Calculated properties

* ScTaB2 in Pmn21, -0.75% uniaxial strain along [010]: AM05 DOS within ~0.2 eV of E<sub>F</sub> 0.509 states/eV per atom
* cubic Nb<sub>6</sub>SiAs in Pm-3: revPBE DOS within ~0.2 eV of E<sub>F</sub> 0.975 states/eV per atom
* MnFe2Ni9 in P4/mmm: MEAM (force field) (remark: without LO-TO splitting) highest Γ-point phonon frequency 308 cm^-1
* orthorhombic AuAg<sub>2</sub>Sn in Pmm2, (010) in-plane biaxial strain of -0.8%: PET-OMAD-S (machine-learned potential) energy relative to the unstrained structure 0.673 meV/atom, mean in-plane normal stress in the tension-positive convention -0.745 GPa
* tetragonal MgTiO<sub>3</sub> in P4mm, under 5 GPa pressure: r2SCAN volume change -5.991 %
* monoclinic PbSiGe in Cm: SevenNet-0 (machine-learned potential) (remark: doubtful: it relaxed to a cell whose proportions differ from the given one's by over 8%; without LO-TO splitting) highest Γ-point phonon frequency 364 cm^-1
* tetragonal BaSrNbTiO<sub>6</sub> in P4mm, (001) in-plane biaxial strain of +1.2%: PBEsol volume 13.0 A^3/atom
* trigonal CdMn<sub>2</sub>SiO<sub>6</sub> in P-3m1: LDA (remark: not the ground state) magnetic moment per atom 0.80 Bohr magnetons per atom